According to r2SCAN+rVV10, Ga$_4$AlP$_2$As$_3$ (space group Imm2) (remark: doubtful) has an extinction coefficient k at 589 nm of 0.105.
At the mBEEF level, In$_5$GaAs$_3$Sb$_3$ (space group Pmm2) (+0.75% equibiaxial strain in (100)) (remark: doubtful) shows an extinction coefficient k at 589 nm of 1.380.
At the PBEsol level, Sn$_2$BiAsSe$_2$S$_3$ (space group Cm) (remark: doubtful) shows an extinction coefficient k at 589 nm of 3.375.
According to r2SCAN, PbGe$_2$Si$_5$ (space group Pmm2) (at 2 GPa) (remark: doubtful) has an extinction coefficient k at 589 nm of 0.714.